Calculated properties

Calculations on Ca1 K2 Te4 Zn2 in C2/m, monoclinic with r²SCAN+SOC yield an atomic volume of 32.9 A^3/atom.